Simulation summary

compound  space group  case  method  remark  result
a free-standing (01-12) film of 10 cation layers cut from α (corundum, R-3c) Ga2O3  -  indexed on a 5.0 × 5.0 × 13.4 Å cell, bare  r2SCAN+rVV10  not checked against measurements; the k-mesh can miss a band edge  ionisation energy (mean of both faces) 6.96 eV; electron affinity (mean of both faces) 4.01 eV; calculated band gap (counting any surface states) 3.0 eV
low-density a-InGaZnO₄ model with ρ = 5.24 g·cm⁻³  -  In atom (neighbours O at 2.05, 2.09, 2.10 and 2.16 Å; H at 1.97 Å; nearest metal Ga at 2.94 Å; 1.97 Å from the defect) at an O vacancy holding one H (charge 0; as H on metal; the missing O was bonded to 1 Ga and 2 Zn; nearest metals Ga at 1.7 Å, Zn at 1.8 Å, Zn at 1.8 Å, In at 3.1 Å and Zn at 3.5 Å)  HSE06 on r2SCAN geometries  not checked against measurements; a learned potential made the glass; it may ionize in a larger cell; this method's Ga and In couplings were 30 to 70% too small in two measured radicals; the isotropic part lacks core polarization; this form is never the stable one in HSE06  isotropic ¹¹⁵In hyperfine coupling 462 MHz; principal ¹¹⁵In hyperfine value (smallest in size) 438 MHz; principal ¹¹⁵In hyperfine value (middle in size) 440 MHz; principal ¹¹⁵In hyperfine value (largest in size) 507 MHz
CH₂C(C)C(C)CH₂O(ads) → CH₂C(C)C(C)CH₂(ads) + O(ads) on the Ru(0001) surface  -  -  optB88-vdW//rev-vdW-DF2  the same calculation in rev-vdW-DF2 missed its lab check  activation barrier from the adsorbed reactant 0.44 eV
cobalt disilicide  Fm3̄m, No. 225  freestanding 3.07 nm thick membrane with (111) surface orientation, made, 30 atomic layers thick, terminated on each side by Si 0.77 Å above the next Co plane before relaxation, ordered top-side H adsorption at 8.2×10¹⁴ atoms/cm²  r2SCAN  -  height of H above the film's highest atom 0.95 Å; shortest distance from adsorbed H to Co 1.59 Å; shortest distance from adsorbed H to Si 1.71 Å
gas-phase reaction Si(OCH3)3(CH2CH2CH3) + Si(O)(OSiH3)3 → Si(OCH3)3(CHCH2CH3) + Si(OH)(OSiH3)3  -  second reactant: a molecular model of a non-bridging oxygen, which is an Si-O radical; surface modeled: silica  collision theory for hard spheres 5 Å across  not checked against measurements; no saddle was found, and the real rate may be far lower; a second search found a slower path, over a saddle  log10 of an upper bound on the rate constant in cm³ molecule⁻¹ s⁻¹ (100 °C, high-pressure limit) -9.6; log10 of an upper bound on the rate constant in cm³ molecule⁻¹ s⁻¹ (200 °C, high-pressure limit) -9.6; log10 of an upper bound on the rate constant in cm³ molecule⁻¹ s⁻¹ (300 °C, high-pressure limit) -9.5; log10 of an upper bound on the rate constant in cm³ molecule⁻¹ s⁻¹ (400 °C, high-pressure limit) -9.5
reaction 23/2 NiAl(s) + Ni(iPr-dad)2(g) → 5/2 Ni5Al3(s) + 4 AlN(s) + 8 C(s) + 8 CH4(g)  -  iPr-dad: 1,4-diisopropyl-1,4-diazabutadiene  RPBE//rev-vdW-DF2  this method missed its lab check, putting depositions too far uphill  electronic reaction energy -11.98 eV; reaction free energy with each gas at 1 bar (200 °C) -16.54 eV; reaction free energy with each gas at 1 bar (300 °C) -17.35 eV; reaction free energy with each gas at 1 bar (400 °C) -18.14 eV
H-passivated GaN(0001) (2×2) surface with N adatoms  -  reaction Al(CH3)3(g) + H* → Al(CH3)2* + CH4(g) (exchange with a surface group; the molecule's C atom bonds to the surface group's H atom, and the rest of the molecule stays on the surface) at a surface N adatom, 1.05 nm² supercell  r2SCAN+rVV10  -  Bader charge of the reacting N atom at the transition state -1.71 e; Bader charge of the reacting H atom at the transition state 0.33 e; Bader charge of the reacting Al atom at the transition state 2.41 e; Bader charge of the reacting C atom at the transition state -0.58 e
In-Ga-Zn oxide (amorphous, 1:1:4 metal atomic ratio)  -  O atom (bonded to 1 In and 2 Zn; to 1 In and 3 Zn without the defect; 3.51 Å from the defect) at interstitial H (charge +1; as a hydroxyl; nearest metals Zn at 2.5 Å, In at 2.6 Å, Ga at 2.7 Å, In at 2.8 Å and Zn at 2.9 Å)  r2SCAN  not checked against measurements; a learned potential made the glass; without the cell's charged background, about 0.2 eV higher per unit of positive charge; with the core hole its sign may differ  initial-state O 1s binding-energy shift (relative to its element's mean in the defect-free film) -0.61 eV; initial-state O 1s binding-energy shift (relative to the same atom without the defect) -0.85 eV
In-Ga-Zn oxide (amorphous, 1:3:2 metal atomic ratio)  -  Ga atom (neighbours O at 1.83, 1.87 and 1.87 Å; nearest metal Ga at 2.88 Å; 1.87 Å from the defect) with the most spin in its sphere at an O vacancy holding one H (charge 0; as H on metal; the missing O was bonded to 1 In and 2 Ga; nearest metals Ga at 1.6 Å, Ga at 1.9 Å, In at 2.5 Å, Zn at 3.3 Å and In at 3.5 Å)  LAK on r2SCAN geometries  not checked against measurements; a learned potential made the glass; it may ionize in a larger cell; the isotropic part lacks core polarization; this form is never the stable one in HSE06  isotropic ⁶⁹Ga hyperfine coupling 2667 MHz; principal ⁶⁹Ga hyperfine value (smallest in size) 2591 MHz; principal ⁶⁹Ga hyperfine value (middle in size) 2592 MHz; principal ⁶⁹Ga hyperfine value (largest in size) 2818 MHz
TaI₂(ads) → TaI(ads) + I(ads) on ε-TaN(101̄1) (N termination)  -  -  rev-vdW-DF2  -  Ta-I distance in the transition state (breaking bond) 3.39 Å; magnitude of the transition state's imaginary frequency (rigid slab) 34 cm-1; net Bader charge on the adsorbate in the transition state 0.26 e; zero-point correction to the forward barrier -0.01 eV
heavily aluminum-doped SiGe (F-43m, 1.5×10²¹ dopant atoms/cm³ on 6.25% of the silicon sites)  -  ordered alloy, periodic dopants in charge state q = 0, undoped lattice parameters from r2SCAN  r2SCAN  not checked against measurements  change from spin-orbit coupling in the Fermi level's depth in the band (undoped host with as many holes in rigid bands) 0.056 eV
p(2×2)-O/Ir(111) (0.25 ML, fcc hollow)  -  Cl atom (in Cl4Ta; bonded to Ta) of reacted TaCl5 (split into Cl4Ta (on Ir and O) and Cl (on Ir)), adsorbed at a surface density of 0.98 × 10¹⁴ per cm²  RPBE ΔSCF on r2SCAN+rVV10 geometries  its lab check passed, but had no case like this; other products may be lower  core-level Cl 2p3/2 binding energy (from the Fermi level, calibrated to one measured line) 198.02 eV
SiH3(NMe2) adsorbed on β-Si3N4(0001) with 6.0 F and 6.0 NH per nm²  -  coverage 0.67 per nm², intact  r2SCAN+rVV10  not checked against measurements  adsorption energy (negative if bound) -0.51 eV
bilayer of MoSSe (S-Mo-Se from the bottom) on MoSSe (Se-Mo-S from the bottom) in AbA CbC stacking  -  sites labeled bottom to top, uppercase for anions and lowercase for cations  optB86b-vdW  not checked against measurements  valence band maximum relative to the vacuum above -4.830 eV; conduction band minimum relative to the vacuum above -3.861 eV
amorphous HfF₄  -  ligand transfer F* + BCl3 → Cl* + BFCl2, which hands Cl to a top Hf atom (originally bonded to 6 F), 1.39 nm² supercell  transition-state theory on HSE06-D3(BJ)//r2SCAN+rVV10  r2SCAN+rVV10 missed its lab check on barriers; a lower path may exist; much of the barrier may be the way back from a partly reacted state; one site of one small amorphous model  log10 of the rate of crossing the barrier in s⁻¹ (from the gas at 1 Torr, per free site, 150 °C) 3.7; log10 of the rate of crossing the barrier in s⁻¹ (from the gas at 1 Torr, per free site, 250 °C) 3.2; log10 of the rate of crossing the barrier in s⁻¹ (from the gas at 1 Torr, per free site, 350 °C) 2.9
Hf2Au  I4/mmm  r2SCAN structure  HSE06  -  mean Fermi velocity 7.54 ×10⁵ m/s
Au(111) with 3.4×10¹⁴ F/cm² on its terrace  -  etch step *AuF2 + *F → AuF3(g) (the Au is an adatom, and takes F from the terrace), 1.16 nm² supercell  r2SCAN+rVV10  -  Bader charge of the reacting F atom at the transition state -0.60 e
thermal ALD of CuAl2 on Al-terminated θ-CuAl2(001) from [Cu(Me-amd)]2, then Al(N(CH3)2)3, then H2  -  doses: 10 Pa for 2 s then 100 Pa for 10 s then 100 Pa for 10 s, with 5 s purges, Me-amd: N,N'-dimethylacetamidinate  a mean-field microkinetic model on optB88-vdW//rev-vdW-DF2 (worse than guessing on published processes)  this model missed its lab check; growth from the precursor alone may be false; the precursor already loosens a ligand as it lands; the model has no sink for the precursor's carbon, so any that stays limits growth; saturation is unsure, as dense layers rebuild the surface; no growth of CuAl2, with solid C favoured; that may be false, as this functional puts deposition too far uphill  net Al growth per cycle (200 °C) 0.00 atoms/nm²; net Cu growth per cycle (200 °C) 0.00 atoms/nm²
gas-phase oxidative addition Ru(cymene) + SiH4 → RuH(cymene)(SiH3)  -  cymene: p-cymene  r2SCAN-D4//ωB97X-D3(BJ) (ωB97X-V for some structures)  the same calculation in ωB97M-V missed its lab check on transition metals' reaction enthalpies  reaction enthalpy at 298 K -261.0 kJ/mol
SiO₂ on 4H-SiC(0001) and (000-1)  -  O atom (bonded to 1 C at 1.47 Å and 1 Si at 1.64 Å with an angle of 115°; bonded to the added C; 0.8 Å into the amorphous SiO2 from the interface at the Si face (0001) of 4H-SiC) at interstitial C (charge 0; 1.0 Å into the amorphous SiO2 from the interface at the Si face (0001) of 4H-SiC) in a stack  HSE06 ΔSCF  atoms' shifts narrowly missed their lab check; one small model of the interface; a bond of the stack has broken  core-level O 1s binding-energy shift (relative to the mean line inside the amorphous SiO2 without the defect) -0.91 eV
H-covered Si(111) at 7.8 H atoms/nm², starting from the clean (2×2) reconstruction with adatoms and rest atoms  -  removal of one surface atom as SiH(g), 1.53 nm² supercell  HSE06//r2SCAN+rVV10  not checked against measurements; a rebuilt layer, which a real surface needn't reach; an upper bound  removal energy (at the easiest site found, with any ligands taken from the surface) 5.58 eV
zinc-blende Ge₀.₅Si₀.₅  -  Ba_Si defect  G₀W₀@r2SCAN + r2SCAN relaxation energies  a charge may not be stable; not converged with the cell's size; not checked against measurements  transition level above valence band (-1/-2) 1.14 eV
gaseous Al(CF3)Cl  -  name: chloro(trifluoromethyl)aluminium  ωB97M-V//ωB97X-D3(BJ)  -  Al 3s share of the orbital emptied by vertical ionization 38 %; Al 3p share of the orbital emptied by vertical ionization 28 %; Cl 3p share of the orbital emptied by vertical ionization 11 %; C 2p share of the orbital emptied by vertical ionization 5 %; F 2p share of the orbital emptied by vertical ionization 5 %; C 2s share of the orbital emptied by vertical ionization 4 %
(101)-oriented alpha-cristobalite SiO₂ with 4.9 surface NH₂ sites per nm²  -  band of the symmetric Si-C stretch of CH3 bonded to Si (mixed with the bend of NH bonded to two Si; one mode per cell) at the reacting site after the step N-H* + SiMe3(NMe2) → N-SiMe3* + HNMe2, 1.6 nm² surface cell  rev-vdW-DF2  such values missed their lab check in r2SCAN+rVV10; one of several forms of this termination; the product may have lower forms; less sure, as it couples to atoms that were held  harmonic wavenumber 606 cm-1
cyclo-CH₂CH₂CH₂CH₂CH₂CH₂ adsorbed on Mo(321)  -  -  rev-vdW-DF2  -  zero-point energy change on adsorption -0.03 eV; net Bader charge on the adsorbate -0.10 e; work function change on adsorption (one adsorbate per 1.11 nm²) -0.54 eV; highest harmonic wavenumber of the adsorbate 2966 cm-1
bare W(110) slab  -  O atom (in C2H4O; bonded to H and C, and to W of the surface) of reacted acetic acid (split into C2H4O (on W) and O (on W)), adsorbed at a surface density of 0.88 × 10¹⁴ per cm²  r2SCAN+rVV10  other products may be lower  bond length O-H 0.97 Å; bond length O-C 1.50 Å; bond length O-W (to the surface) 2.16 Å; height above the adsorbate-free surface's top heavy atom 2.2 Å
surface reaction NH(ads) → H(ads) + N(ads) on Rh(111)  -  -  rev-vdW-DF2  not checked against measurements  reaction energy (each species adsorbed separately) 0.08 eV
Cu self-diffusion along the Σ17 (410)[001] symmetric tilt grain boundary in fcc Cu  -  -  RPBE  the same calculation in r2SCAN missed its lab check; may depend on the cell's width  activation energy in the easiest direction minus the bulk's -1.32 eV
dipolar dissociation (DD) channel e⁻ + ScCl₂(SH) → [SH]⁻ + [ScCl₂]⁺ + e⁻ (gas phase)  -  -  PBE0-D3(BJ)//ωB97X-D3(BJ)  not checked against measurements  thermochemical threshold energy at 0 K 8.82 eV
intermediate of the gas-phase ligand exchange WF6 + Al(N(CH3)2)3 → W(N(CH3)2)F5 + Al(N(CH3)2)2F  -  singlet state, old and new bonds both present  PBE0-D3(BJ)//ωB97X-D3(BJ)  not checked against measurements  enthalpy at 298 K relative to the separated reactants -110.6 kJ/mol
HfCl₄ adsorbate on non-crystalline Al₂O₃ with an areal density of 7.2 OH groups per nm²  -  non-dissociative adsorption, θ = 0.90 nm⁻²  RPA@PBEsol//r2SCAN+rVV10  not checked against measurements; one small patch, and a learned potential made the glass; the surface is metastable, as it has a lower form; a bond of the surface opens  adsorption energy (negative if bound) -2.30 eV
Te(CF₃) + H⁺ + 2e⁻ channel in the electron ionization of gas-phase TeH(CF₃)  -  -  B2GP-PLYP-D3(BJ)//ωB97X-D3(BJ)  not checked against measurements  thermochemical threshold energy at 0 K 16.23 eV